DFT results

Task: estimate the HSE06 result for Si$_{\mathrm{Hf}}$-W$_{\mathrm{Hf}}$ in baddeleyite-type HfO$_2$ (charge +1, spin 1/2, about C1 symmetry, nucleus: O with 1 W at 1.99 Å and 2 Hf at 2.10 to 2.14 Å, 1.99 Å from the atom with the most spin).
Answer: isotropic part of the ¹⁷O hyperfine tensor 1.92 MHz, uniaxial hyperfine constant b of the oxygen-17 nucleus (A∥ = a + 2b) -5.96 MHz, C$_Q$(¹⁷O) -2.73 MHz, EFG asymmetry parameter η 0.58, site spin magnetisation (Voronoi-cell integration) 0.043 electrons and N$_p$↑ − N$_p$↓ in the atom's PAW sphere 0.014 electrons

Q: What does r²SCAN on HSE06 geometries give for Hg$_{\mathrm{Zr}}$ in monoclinic ZrO$_2$ (charge -1, spin 1/2, about C1 symmetry, nucleus: O with 3 Zr at 2.15 to 2.25 Å and 1 Hg at 2.22 Å, 4.37 Å from the atom with the most spin) (remark: this charge is never the stable one; in a test radical the isotropic part was over 25% off the all-electron value)?
A: The isotropic part of the ¹⁷O hyperfine tensor is -32.4 MHz and the uniaxial hyperfine constant b of the oxygen-17 nucleus (A∥ = a + 2b) is -17.3 MHz.

Q: What does PBEsol on HSE06 geometries give for Pt on Al's site in alpha-Al2O3 in R-3c (charge -1, spin 1, about C3 symmetry, nucleus: O with 3 Al at 1.79 to 1.92 Å and 1 Pt at 2.09 Å, 2.09 Å from the atom with the most spin, mean of 3 alike)?
A: The isotropic part of the ¹⁷O hyperfine tensor is -30.2 MHz, the uniaxial hyperfine constant b of the oxygen-17 nucleus (A∥ = a + 2b) is -8.94 MHz, the C$_Q$(¹⁷O) is 2.38 MHz and the site spin magnetisation (Voronoi-cell integration) is 0.107 electrons.

Q: What does HSE06 give for F$_{\mathrm{O}}$-Ga$_{\mathrm{Hf}}$ in ordered Hf$_{0.5}$Zr$_{0.5}$O$_2$ in Pc (polar orthorhombic phase, Hf and Zr in alternate (001) planes, charge +1, spin 1/2, on the O site with 2 Hf and 1 Zr at a mean 2.11 Å, about C1 symmetry, nucleus: O with 1 Hf at 2.05 Å and 2 Zr at 2.05 to 2.17 Å, 2.76 Å from the atom with the most spin) (remark: a lower, rearranged state exists)?
A: The isotropic part of the ¹⁷O hyperfine tensor is -7.70 MHz, the uniaxial hyperfine constant b of the oxygen-17 nucleus (A∥ = a + 2b) is -5.66 MHz, the C$_Q$(¹⁷O) is -1.39 MHz, the EFG asymmetry parameter η is 0.30, the site spin magnetisation (Voronoi-cell integration) is 0.030 electrons and the atomic s spin population ρ$_s$ (PAW sphere) is 0.001 electrons.

Task: estimate the HSE06 result for Hf$_{\mathrm{Si}}$-P$_{\mathrm{Si}}$ in α-quartz SiO$_2$ in P3$_2$21 (charge 0, spin 1/2, about C1 symmetry, nucleus: O with 1 Si at 1.62 Å and 1 P at 1.65 Å, 1.65 Å from the atom with the most spin) (remark: this charge is never the stable one).
Answer: isotropic part of the ¹⁷O hyperfine tensor -177 MHz, uniaxial hyperfine constant b of the oxygen-17 nucleus (A∥ = a + 2b) -21.7 MHz, C$_Q$(¹⁷O) -6.47 MHz, EFG asymmetry parameter η 0.30, site spin magnetisation (Voronoi-cell integration) 0.141 electrons and atomic s spin population ρ$_s$ (PAW sphere) 0.020 electrons